Task: estimate the PET-OMat-S (machine-learned potential) result for Nb3Pt3Ge2Si (space group P-62m) (remark: without LO-TO splitting).
Answer: highest Γ-point phonon frequency 322 cm⁻¹

Q: What does GGA-PBEsol give for ordered Sn1.5Ge0.5N (space group P63/mmc)?
A: The DOS near E_F (about ±0.4 eV) is 0.352 states/eV per atom.

Q: What does GGA-PBEsol give for Zr6FeIn5 (space group Immm)?
A: The density ρ is 7.995 g cm⁻³, the mean nearest-neighbour distance is 2.955 Å, the a-axis length is 4.346 Å, the cell length b is 8.488 Å, the cell parameter along the c axis is 13.26 Å and the mean In-site bond distance (CN = 14) is 3.250 Å.

Task: estimate the r2SCAN meta-GGA result for LaCuZn2Si (space group Imm2).
Answer: V/N 18.2 Å^3/atom